Li2ZrS3 (space group #12), (001)-oriented surface, against: Si | HSE06, as a correction to r2SCAN+rVV10 (remark: about 1.3 eV more on a face of like energy) | HSE06-calculated ionization energy (IE) 4.87 eV | electron affinity (EA) from the HSE06 hybrid functional 2.60 eV
chalcopyrite BeSnAs2 (space group #122), (110)-oriented surface | HSE06, as a correction to r2SCAN+rVV10 | HSE06-calculated ionization energy (IE) 5.21 eV | electron affinity χ of the lowest-energy surface calculated with HSE06 3.95 eV
PbEr2I2 (space group #166), (0001)-oriented surface | HSE06, as a correction to r2SCAN+rVV10 (remark: 4f levels left out) | HSE06-calculated ionization energy (IE) 4.01 eV | electron affinity χ of the lowest-energy surface calculated with HSE06 3.76 eV
TiSnO4 (space group Cmmm), (010) surface | HSE06, as a correction to r2SCAN+rVV10 (remark: the crystal distorts in a learned potential) | HSE06-calculated ionization energy (IE) 8.33 eV | electron affinity χ of the lowest-energy surface calculated with HSE06 4.90 eV
TbAgTe2 (space group #113), (001)-oriented surface | HSE06, as a correction to r2SCAN+rVV10 (remark: 4f levels left out) | HSE06-calculated ionization energy (IE) 5.23 eV | electron affinity (EA) from the HSE06 hybrid functional 3.75 eV
ThNiSn (space group F-43m), (100) surface | HSE06, as a correction to r2SCAN+rVV10 | HSE06-calculated ionization energy (IE) 4.20 eV | electron affinity χ of the lowest-energy surface calculated with HSE06 3.65 eV
MgMo2O4 (space group #227), (111)-oriented surface | HSE06, as a correction to r2SCAN+U+rVV10 (remark: about 1.5 eV more on a face of like energy) | HSE06-calculated ionization energy (IE) 3.54 eV | electron affinity (EA) from the HSE06 hybrid functional 0.86 eV
Ca2BeAsP (space group #12), (100)-oriented surface | HSE06, as a correction to r2SCAN+rVV10 | HSE06-calculated ionization energy (IE) 3.40 eV | electron affinity (EA) from the HSE06 hybrid functional 2.08 eV
CrAsO4 (space group #62), (100)-oriented surface | HSE06, as a correction to r2SCAN+rVV10 (remark: about 1.4 eV more on a face of like energy; a learned potential puts a cut that couldn't be used 0.24 J/m² lower) | HSE06-calculated ionization energy (IE) 7.16 eV | electron affinity χ of the lowest-energy surface calculated with HSE06 2.85 eV
B1 CrN, (100)-oriented surface | HSE06, as a correction to r2SCAN+rVV10 (remark: the crystal distorts in a learned potential) | HSE06-calculated ionization energy (IE) 4.54 eV | electron affinity χ of the lowest-energy surface calculated with HSE06 3.07 eV
Cd2AsCl2 (space group P21/c), (11-1) surface | HSE06, as a correction to r2SCAN+rVV10 (remark: about 0.6 eV less on a face of like energy) | HSE06-calculated ionization energy (IE) 5.80 eV | electron affinity (EA) from the HSE06 hybrid functional 3.89 eV
Ca2V3O8 (space group #12), (31-1)-oriented surface | HSE06, as a correction to r2SCAN+rVV10 | HSE06-calculated ionization energy (IE) 6.29 eV | electron affinity (EA) from the HSE06 hybrid functional 3.87 eV
ordered Hf0.5Zr0.5O2 (space group #14), (11-1)-oriented surface | HSE06, as a correction to r2SCAN | HSE06-calculated ionization energy (IE) 8.43 eV | electron affinity (EA) from the HSE06 hybrid functional 3.06 eV
Ba3In2O6 (space group #139), (001)-oriented surface | HSE06, as a correction to r2SCAN+rVV10 | HSE06-calculated ionization energy (IE) 4.97 eV | electron affinity (EA) from the HSE06 hybrid functional 2.85 eV
C2N2 (space group #61), (100)-oriented surface, atoms: as cut, against: Si | HSE06, as a correction to r2SCAN+rVV10 | HSE06-calculated ionization energy (IE) 10.53 eV | electron affinity (EA) from the HSE06 hybrid functional 4.61 eV
AcH3 (space group Fm-3m), (111) surface, against: InP | HSE06, as a correction to r2SCAN+rVV10 | HSE06-calculated ionization energy (IE) 3.26 eV | electron affinity (EA) from the HSE06 hybrid functional 2.01 eV
LiAlTeSe (space group #33), (010)-oriented surface | HSE06, as a correction to r2SCAN+rVV10 | HSE06-calculated ionization energy (IE) 6.42 eV | electron affinity χ of the lowest-energy surface calculated with HSE06 2.82 eV
Cu2ZnGeTe2Se2 (space group #5), (100)-oriented surface | HSE06, as a correction to r2SCAN+rVV10 | HSE06-calculated ionization energy (IE) 4.96 eV | electron affinity χ of the lowest-energy surface calculated with HSE06 4.23 eV
ilmenite-type ZnMnO3, (01-12)-oriented surface | HSE06, as a correction to r2SCAN+rVV10 | HSE06-calculated ionization energy (IE) 7.47 eV | electron affinity (EA) from the HSE06 hybrid functional 4.09 eV
CaSn4Te5 (space group #139), (110)-oriented surface, against: InP | HSE06, as a correction to r2SCAN+rVV10 (remark: about 0.8 eV more on a face of like energy) | HSE06-calculated ionization energy (IE) 4.05 eV | electron affinity (EA) from the HSE06 hybrid functional 3.50 eV
CdSnF6 (space group #148), (01-12)-oriented surface | HSE06, as a correction to r2SCAN+rVV10 | HSE06-calculated ionization energy (IE) 11.63 eV | electron affinity χ of the lowest-energy surface calculated with HSE06 5.36 eV
CdAlSbTe (space group #160), (11-20)-oriented surface | HSE06, as a correction to r2SCAN+rVV10 | HSE06-calculated ionization energy (IE) 5.31 eV | electron affinity χ of the lowest-energy surface calculated with HSE06 3.30 eV
ordered Cd0.8Zn0.2Te (space group #82), (132)-oriented surface, against: Si | HSE06, as a correction to r2SCAN+rVV10 | HSE06-calculated ionization energy (IE) 5.73 eV | electron affinity (EA) from the HSE06 hybrid functional 4.04 eV
CuGa2AsTe2 (space group #119), (001)-oriented surface | HSE06, as a correction to r2SCAN+rVV10 | HSE06-calculated ionization energy (IE) 4.72 eV | electron affinity (EA) from the HSE06 hybrid functional 3.61 eV
ZnAs (space group Pbca), (001) surface | HSE06, as a correction to r2SCAN+rVV10 (remark: edges about 0.4 eV higher on a face of like energy) | HSE06-calculated ionization energy (IE) 4.81 eV | electron affinity (EA) from the HSE06 hybrid functional 3.90 eV
TbCuTe2 (space group #156), (10-12)-oriented surface | HSE06, as a correction to r2SCAN+rVV10 (remark: a learned potential puts a cut that couldn't be used 0.11 J/m² lower; 4f levels left out) | HSE06-calculated ionization energy (IE) 4.95 eV | electron affinity (EA) from the HSE06 hybrid functional 3.87 eV
BiTiNbO6 (space group #33), (110)-oriented surface, against: TiO2 | HSE06, as a correction to r2SCAN+rVV10 (remark: about 0.7 eV more on a face of like energy) | HSE06-calculated ionization energy (IE) 6.30 eV | electron affinity (EA) from the HSE06 hybrid functional 2.63 eV
Rb2SnO2S (space group #63), (110)-oriented surface, atoms: as cut, against: Si | HSE06, as a correction to r2SCAN+rVV10 | HSE06-calculated ionization energy (IE) 3.54 eV | electron affinity (EA) from the HSE06 hybrid functional 0.07 eV
CuIrF6 (space group R-3), (01-12) surface | HSE06, as a correction to r2SCAN+rVV10 | HSE06-calculated ionization energy (IE) 8.55 eV | electron affinity χ of the lowest-energy surface calculated with HSE06 6.54 eV
Nd2TeS2 (space group #164), (0001)-oriented surface | HSE06, as a correction to r2SCAN+rVV10 (remark: about 0.8 eV less on a face of like energy; 4f levels left out) | HSE06-calculated ionization energy (IE) 6.18 eV | electron affinity χ of the lowest-energy surface calculated with HSE06 3.85 eV
NiAsO3 (space group #162), (0001)-oriented surface | HSE06, as a correction to r2SCAN+U+rVV10 | HSE06-calculated ionization energy (IE) 5.74 eV | electron affinity χ of the lowest-energy surface calculated with HSE06 2.29 eV
chalcopyrite AgInTe2, (110)-oriented surface, atoms: as cut, against: water | HSE06, as a correction to r2SCAN+rVV10 | HSE06-calculated ionization energy (IE) 5.16 eV | electron affinity (EA) from the HSE06 hybrid functional 4.17 eV